Calculated properties

| Formula | Space group | System | Theory | Remark | Result |
|---|---|---|---|---|---|
| splitting of surface-bound O3 into surface-bound O2 and O on the rhodium (111) surface already carrying 1.3 cyclopentadienyl ligands per square nanometer | - | 1.57 nm² cell | harmonic transition-state theory on r2SCAN+rVV10//rev-vdW-DF2 | the same calculation in rev-vdW-DF2 missed its lab check on clean surfaces' barriers; no saddle, as the path falls straight to the products; the slab's lower magnetic state isn't used; may be too fast, as any rise to the separated fragments isn't counted; a reactant or product has no intact minimum | log10 of the backward rate constant in site⁻¹ s⁻¹ at 300 °C and unit coverages -7.8 |
| corundum (aluminium oxide) | - | Zr atom occupying an Al lattice site complexed with an Y atom occupying an Al lattice site (Zr_Al–Y_Al), charge -1, spin 1, about C1 symmetry, nucleus: Al with 6 O at 1.84 to 2.02 Å, 3.55 Å from the atom with the most spin | r2SCAN on HSE06 geometries | - | ²⁷Al quadrupolar coupling constant -7.19 MHz; net unpaired spin inside the atomic Voronoi polyhedron 0.004 electrons |
| (2×1) Si(100) with I on every dimer atom, one each | - | etch step F(g) → F (on its neighbour Si), with none of the surface's bonds parted (the first reaction of F• near the Si-Si dimer bond of (*Si)2(*SiI)SiI), 1.18 nm² cell | r2SCAN+rVV10 | includes the strain of a crowded layer; its electronic state is in doubt | bond length of the newly formed Si–F bond in the product state 1.67 Å |
| Pr-doped tetragonal (P42/nmc) Hf0.5Zr0.5O2 with Pr on 18.8% of cation sites and compensating vacancies on 4.69% of O sites | - | stress-free, one quasi-random Hf13Zr13Pr6O61 cell | r2SCAN+rVV10 | the tetragonal cell is distorted, and is tetragonal only on average; the cell is held, and may deform if free; nearer to cubic than to tetragonal | effective polar phonon frequency 242 1/cm |
| C_i near SiO2 on polar-face 4H-SiC (model 3) | - | 1.3 Å into the amorphous SiO2 from interface 1, the Si face, (0001), of 4H-SiC against SiO2, bonded to 1 O + 1 Si at charge +2, bonded to 1 O + 2 Si at charge -2 | HSE06 | one site in one model; includes a wider rearrangement of the stack; this method missed its lab check; includes rebonding | fixed-geometry -1 → 0 level above the valence-band edge of 4H-SiC 0.72 eV; E(q = 0, geometry of q = -1) − E(q = 0, relaxed geometry) 2.26 eV; offset ΔQ of the potential energy minima in the configuration coordinate diagram, 0/-1 9.0 amu^½ Å |
| amorphous InGaZnO4 (cooled at 270 K/ps) | - | Ga atom (bonded to 4 O; 3.51 Å from the defect) at an O vacancy with one H 2.3 Å away (charge -1; as H on metal; the missing O was bonded to 2 In and 2 Zn; the metals nearest to the vacant site are Zn at 1.6 Å, In at 1.8 Å, Zn at 1.9 Å, In at 2.3 Å and Ga at 3.4 Å) | r2SCAN | such values missed their lab check; a learned potential made the glass; it may ionize in a larger cell; metals trap two of the electrons, and in HSE06 such forms are almost never as stable as charge +1; the sign means little, as η is near 1 | C_Q(⁷¹Ga) 7.7 MHz; electric field gradient asymmetry parameter 0.99 |
| second transition state in the aqueous cleavage of the Si-C bond of Si(OSiH3)2(OH)-CH3 (a cluster model of a low-k organosilicate) by two HF | - | 3 further explicit waters, etchant at 1 mol/L, its parts already together, associative path; at this point: Si-C breaks and 2 H transfers | ωB97M-V/SMD//B3LYP-D4 | - | WBI(Si–C_leaving) 0.44; IAO charge on the central Si atom 1.87 e; q_IAO(leaving C) -0.86 e |
| ditantalum silicide | I4/mcm, no. 140 | freestanding 0.85-nm-diameter nanowire oriented along the [001] direction, 18 atoms per repeat, as Ta12Si6 | RPBE on rescaled r2SCAN geometries | functionals differ widely on its moments | highest atom-resolved magnetic moment 0.17 Bohr magnetons; lowest signed atom-resolved magnetic moment (positive along the largest moment) -0.02 Bohr magnetons; sum of local magnetic moments per 18-atom cell 0.50 Bohr magnetons |
| added Sb atom in a-TiB2 | - | relaxed from the largest voids, mean over sites | PBEsol on r2SCAN geometries | not checked against measurements; a learned potential made the glass; an estimate, as the glass settled further at some sites; the glass settled further at some sites | E_sol vs. bulk Sb 1.37 eV |
| (11-20) face of 4H-SiC, initially bare, after adsorbing 14.9 HF per square nanometre | - | removal of one surface atom as SiF4(g), 1.07 nm² cell | HSE06//r2SCAN+rVV10 | not checked against measurements; a rebuilt layer, which a real surface needn't reach; an upper bound | removal energy of the most easily removed site found, with surface species providing any ligands 2.93 eV |
| hydroxylated wurtzite ZnO(0001), with 5.6 bridging OH per nm² | - | intact adsorbed HCOOH, coverage 0.92 per nm² | r2SCAN on r2SCAN+rVV10 geometries | the slab has an unscreened polarization field; at best metastable, as a reacted form is lower; a bond of the surface opens | vacuum level (VL) shift due to the adsorbate, referenced to the adsorbate-free surface 1.00 eV |
| cobalt metal | Fm-3m, no. 225 | S interstitial (S_i), ferromagnetic, under 1 bar of S2, if no compound forms | PBEsol on rescaled RPBE geometries | not checked against measurements | log10 of the equilibrium concentration of dissolved S in atoms per host atom at 100 °C -15.0; log10 of the equilibrium concentration of dissolved S in atoms per host atom at 400 °C -10.6; log10 of the equilibrium concentration of dissolved S in atoms per host atom at 800 °C -8.6 |
| dinickel silicide | Pnma, no. 62 | Mo atom occupying a Ni lattice site (Mo_Ni), the lowest of the inequivalent sites | RPBE on r2SCAN geometries | not checked against measurements | defect formation energy of dissolved Mo, chemical potentials fixed by bulk Mo and bulk Ni 0.83 eV |
| protolytic elimination of CH4 from SiCl(CH3)3 + PH3 to form CH3SiCl(CH3)PH2 in the gas phase | - | - | ωB97M-V//ωB97X-D3(BJ) | - | enthalpy change of the reaction at 298 K -11.6 kJ mol⁻¹; reaction free energy ΔG at 100 °C and 1 bar -11.1 kJ mol⁻¹; reaction free energy ΔG at 200 °C and 1 bar -10.8 kJ mol⁻¹; reaction free energy ΔG at 300 °C and 1 bar -10.6 kJ mol⁻¹; reaction free energy ΔG at 400 °C and 1 bar -10.3 kJ mol⁻¹ |
| a-In–Ga–Zn–O with cation ratio In:Ga:Zn = 2:3:1 | - | O atom (bonded to 2 In and 1 Zn; 2.80 Å from the defect) at interstitial H (charge -1; as H on metal; nearest metals Ga at 1.7 Å, Zn at 1.8 Å, Ga at 2.7 Å, Ga at 3.1 Å and In at 3.2 Å) | r2SCAN | such values missed their lab check; a learned potential made the glass; usually not the lowest form at this charge | ¹⁷O C_Q 6.56 MHz; electric field gradient asymmetry parameter 0.72 |
| wurtzite GaN | P63mc | Be on Ga's site next to a vacancy of N, charge +1, spin 1/2, about C3v symmetry, nucleus: Ga with 3 N at 1.90 to 1.91 Å, with the most spin, mean of 3 alike | HSE06 | this charge is never the stable one; the isotropic part lacks core polarization | isotropic hf interaction constant a of ⁶⁹Ga 158 MHz; Ga-69 dipolar hyperfine constant A_dip (A∥ = A_iso + 2A_dip) 35.1 MHz |
| ruthenium monosilicide | Pm-3m, no. 221 | Mo diffusing by the vacancy mechanism, on Ru's site, paired with a vacancy of Ru | optB86b-vdW on r2SCAN geometries | not checked against measurements; an upper bound; activation energies built on it missed their lab check | 3D migration barrier 3.33 eV; peak energy of the highest impurity–vacancy exchange step, measured from the most strongly bound impurity–vacancy pair 3.25 eV |
| otherwise hydrogen-covered, 2×1-reconstructed (001) surface of silicon | - | reaction GeCl3* + H* → GeCl2* + HCl(g) (elimination from an adsorbed fragment; the group's Cl leaves with the other site's H) at neighbouring atoms of two dimers in one row (Ge-GeCl3 and Ge-H), 2.36 nm² cell | r2SCAN+rVV10 | not checked against measurements; the path's product lies well above the lowest | transition-state energy relative to the adsorbed products 0.07 eV |
| diamond (carbon) | - | Ag interstitial (Ag_i) | r2SCAN with HSE06 band edges | a lower state may be missing; not converged with the cell's size; less sure for a partly filled d or f shell; the host's gap may be too narrow | ε(−1/0) − Ev 2.98 eV; Ec − ε(−1/0) 2.32 eV |
| ordered inverse spinel dizinc stannate | P4_122, no. 91 | F interstitial (F_i) | DD-RSH-CAM | a lower state may be missing; the host's gap may be too wide; the guest may have taken a host atom's site; this method missed its lab check | ε(+1/+2) − Ev 2.11 eV; Ec − ε(+1/+2) 2.67 eV; ε(−1/+1) − Ev 2.90 eV; Ec − ε(−1/+1) 1.88 eV |
| near-interface O vacancy complexed with 2 F atoms at Si4O5N2/Si(001) | - | 0.6 Å into the Si from interface 2 | TASK | one site in one model; one charge is only metastable; the same calculation in HSE06 missed its lab check | +1/0 CTL with respect to the VBM of Si -0.85 eV |
| fluorinated silica glass (SiOF) at 7 at.% F (simulated as Si36F8O68) | - | reaction Si-F + H2S → Si-SH + HF of one molecule with one Si-F bond, at one 1.58 Å bond picked as typical, with the attacked Si bonded to F at 1.58, O at 1.61, O at 1.61 and O at 1.61 Å, and the leaving F to 1 Si | r2SCAN+rVV10 | this method missed its lab check on reaction energies; the glass is a bond-switching model | G(products) − G(reactants) at 25 °C with the by-product in the gas phase and each gas at 1 bar 1.08 eV; G(products) − G(reactants) at 400 °C with the by-product in the gas phase and each gas at 1 bar 1.12 eV; G(products) − G(reactants) at 900 °C with the by-product in the gas phase and each gas at 1 bar 1.13 eV |
| hexagonal lanthanum(III) oxide | P-3m1, no. 164 | H interstitial complexed with a Zr atom occupying a La lattice site (H_i–Zr_La), charge +1, spin 1/2, about C1 symmetry, nucleus: La with 7 O at 2.34 to 2.84 Å, 4.78 Å from the atom with the most spin | DD-PBE0 on HSE06 geometries | hardly checked against measurements for such a metal; this charge is never the stable one; the isotropic part lacks core polarization | isotropic part of the ¹³⁹La hyperfine tensor 43.2 MHz; anisotropic ¹³⁹La hyperfine coupling constant b (A∥ = a + 2b) -0.76 MHz |
| reaction TaCp2* + H* → Ta(Cp)* + CpH* on Si-terminated TaSi2(10-12) | - | - | harmonic transition-state theory on rev-vdW-DF2 | this method missed its lab check on barriers; the saddle is only one stage's, and another may be higher; the barrier may be far too high, as the path may not begin at the reactant's lowest pose; DFT didn't follow the whole path | log10 of the forward rate coefficient in s⁻¹ per surface site at 200 °C, for unit coverages of the reactants 2.4; log10 of the forward rate coefficient in s⁻¹ per surface site at 300 °C, for unit coverages of the reactants 4.3; log10 of the forward rate coefficient in s⁻¹ per surface site at 400 °C, for unit coverages of the reactants 5.6; log10 of the backward rate constant in site⁻¹ s⁻¹ at 300 °C and unit coverages -5.0 |